{"compound": "ZrPdNiSn", "space_group": "F-43m", "method": "r2SCAN meta-GGA", "formation energy [eV/atom]": -0.6}
{"compound": "MoSbBi", "space_group": "No. 139", "system": "at 1 GPa", "method": "rVV10", "remark": "without LO-TO splitting", "top zone-centre optical mode [cm⁻¹]": 226}
{"compound": "Cd₂SeTe", "space_group": "No. 123", "method": "HSE06 hybrid DFT", "theoretical band gap [eV]": 0.0}
{"compound": "Na₂HgSiS₂Se₂", "space_group": "No. 42", "method": "r2SCAN+SOC", "formation energy [eV/atom]": -0.8}
{"compound": "CuAgCdSnSSe₃", "space_group": "No. 1", "method": "r2SCAN meta-GGA", "frequency of the highest optical mode at Γ in the computed cell [cm⁻¹]": 311.6, "mixing enthalpy with respect to Cm Ag₂CdSnSSe₃ and Cm Cu₂CdSnSSe₃ [meV atom⁻¹]": -1.425}
{"compound": "MgS₂", "space_group": "No. 205", "system": "-1% biaxial strain in the (001) plane", "method": "evGW@r2SCAN", "theoretical band gap [eV]": 4.7}
{"compound": "SrSn₄Se₂S₃", "space_group": "No. 44", "method": "GGA-PBEsol", "formation energy [eV/atom]": -0.8}
{"compound": "ZnCdCl₄", "space_group": "No. 17", "method": "r2SCAN meta-GGA", "remark": "without LO-TO splitting", "top zone-centre optical mode [cm⁻¹]": 302}
{"compound": "TiWGe₂Si₂", "space_group": "No. 22", "method": "PET-MAD-S 1.6 (machine-learned potential)", "lowest q = 0 optical phonon frequency ν_opt (minus sign if imaginary) [cm⁻¹]": 126.3}
{"compound": "Hf3TiCN3", "space_group": "Pm-3m", "method": "GGA-PBEsol", "formation energy [eV/atom]": -1.7}
{"compound": "RbKAuAs", "space_group": "No. 11", "method": "r2SCAN+D4", "remark": "doubtful: it includes the strain energy of another functional's geometry", "formation energy [eV/atom]": -0.6}
{"compound": "NbIrSi", "space_group": "F-43m", "method": "GGA-PBEsol", "G_VRH [GPa]": 88.25, "Hill-averaged Young's modulus [GPa]": 233.6, "elastic stiffness coefficient c11 [GPa]": 309.4, "elastic stiffness coefficient c12 [GPa]": 176.0, "elastic stiffness coefficient c44 [GPa]": 106.5}
{"compound": "InAlSe2", "space_group": "Cc", "method": "GGA-PBEsol", "remark": "doubtful: it relaxed to a cell whose proportions differ from the given one's by over 8%", "V/N [A^3/atom]": 26}
{"compound": "Zr₅VNb₆", "space_group": "No. 44", "method": "r2SCAN meta-GGA", "mass density [g/cm^3]": 7.521, "mean distance to the closest neighbouring atom [Å]": 2.829, "lattice parameter along the a axis [Å]": 4.724, "lattice constant b [Å]": 14.49, "c-axis length [Å]": 6.868, "mean separation ⟨d⟩ between vanadium and its 8 closest neighbors [Å]": 2.802}
{"compound": "Ge3TeSe8", "space_group": "R-3m", "method": "DFT-LDA", "density of states N(E) averaged over approximately E_F ± 0.4 eV [states/eV per atom]": 0.322}
{"compound": "Fe2Ga3", "space_group": "P-3m1", "method": "HSEsol", "total magnetic moment per atom [μ_B/atom]": 1.0}
{"compound": "MgSc₂Pd₃", "space_group": "No. 123", "system": "at 10 GPa", "method": "GGA-PBEsol", "V/N [A^3/atom]": 16}
{"compound": "Ba2IrCu", "space_group": "Amm2", "method": "MACE-MPA-0 (machine-learned potential)", "compression modulus [GPa]": 36}
{"compound": "LuY₄", "space_group": "No. 87", "system": "on the lattice of LaY4", "method": "HSE06 hybrid DFT", "theoretical band gap [eV]": 0.0}
{"compound": "Cu₂Ga₂Se₃S", "space_group": "No. 5", "system": "at 1 GPa", "method": "PET-OMat-S+D3(BJ) (machine-learned potential)", "lowest q = 0 optical phonon frequency ν_opt (minus sign if imaginary) [cm⁻¹]": 52.51}
{"compound": "gallium vanadate", "space_group": "No. 12", "method": "HSE12", "remark": "doubtful", "effective mass of electrons [m0]": 1.86}
{"compound": "Pb₂In₂O₅", "space_group": "No. 123", "method": "r2SCAN meta-GGA", "theoretical E_g^dir [eV]": 1.402}
{"compound": "Y₂C₃N₆", "space_group": "No. 12", "system": "-3% biaxial strain in the (001) plane", "method": "HSE06 hybrid DFT", "V/N [A^3/atom]": 12}
{"compound": "Cd₅ZnSeS₃Te₂", "space_group": "No. 8", "system": "-1% biaxial strain in the (010) plane", "method": "DFT-LDA", "theoretical band gap [eV]": 0.3}
{"compound": "MgCd3S4", "space_group": "P-43m", "method": "PET-MAD-S 1.6 (machine-learned potential)", "V/N [A^3/atom]": 25}
{"compound": "Pd₃Cu₅", "space_group": "No. 65", "system": "+1.6% uniaxial strain along [001]", "method": "HSEsol", "remark": "doubtful: it relaxed to a cell whose proportions differ from the given one's by over 8%", "theoretical band gap [eV]": 0.0}
{"compound": "Ge₄AsP₃", "space_group": "No. 107", "method": "GGA-PBEsol", "V/N [A^3/atom]": 18}
{"compound": "LaBiO₂Se", "space_group": "No. 11", "system": "+1.5% uniaxial strain along [001]", "method": "GGA-PBEsol", "theoretical E_g^dir [eV]": 2.364}
{"compound": "ThOsH₆", "space_group": "No. 166", "system": "+3% biaxial strain in the (10-10) plane, other dimensions held", "method": "GGA-PBEsol", "total energy per atom referenced to zero strain [meV atom⁻¹]": 11.10, "mean in-plane stress (negative in compression) [GPa]": 6.690}
{"compound": "Al₈AsN₇", "space_group": "No. 216", "method": "optB86b-vdW", "remark": "doubtful: it includes the strain energy of another functional's geometry", "formation energy [eV/atom]": -1.2}
{"compound": "stannite Ag₂CdSnS₄", "method": "r2SCAN meta-GGA", "mass density [g/cm^3]": 4.861, "mean distance to the closest neighbouring atom [Å]": 2.470, "lattice parameter along the a axis [Å]": 5.741, "c-axis length [Å]": 11.92, "avg. NN distance at the Cd site (4 neighbors) [Å]": 2.565, "experiment": "Ag2CdSnS4 (orthorhombic, Cmc21): density = 4.9521 g/cm³ (X-ray density)"}
{"compound": "B2 MnPd", "space_group": "Pm-3m", "system": "+1% biaxial strain in the (110) plane", "method": "GGA-PBEsol", "remark": "not the ground state", "theoretical band gap [eV]": 0.0, "experiment": "unstrained MnPd (P4/mmm): band gap = 0 eV (metallic, no gap)"}